[r2SCAN+rVV10] Fm3̄m Au(111)/P3̄m1 HfSe₂(0001) stack (remark: this method failed a lab check: work of separation): work of separation = 0.585 J/m^2